Q: What does transition-state theory with Eckart tunneling on ωB97M-V//ωB97X-D3(BJ) give for gas-phase ligand exchange between ScCl$_{3}$ and SiH$_{2}$I$_{2}$ to form ScCl$_{2}$I and SiH$_{2}$ClI (remark: not checked against measurements)?
A: The log10 of the fraction of collisions leading to reaction at 100 °C (high-pressure limit) is -7.7, the log10 of the fraction of collisions leading to reaction at 200 °C (high-pressure limit) is -7.2, the log10 of the fraction of collisions leading to reaction at 300 °C (high-pressure limit) is -6.9 and the log10 of the fraction of collisions leading to reaction at 400 °C (high-pressure limit) is -6.7.

Q: What does transition-state theory on rev-vdW-DF2//r²SCAN+rVV10 give for the reaction MoCl5 → MoCl4* + Cl* at a full inhibitor layer of tris(dimethylamino)(methyl)silane (bound by SiMe(NMe2)3 → SiC5H15N2* + C2H6N*; 1.3 per nm²) on clean Mo(110) (in-plane cell area 1.54 nm², pressure of the gas 10 Pa) (remark: not checked against measurements; an upper limit; the inhibitors move aside, over an unknown barrier; with estimated vibrations)?
A: The log10 of the reactive sticking probability at 400 °C is -1.3.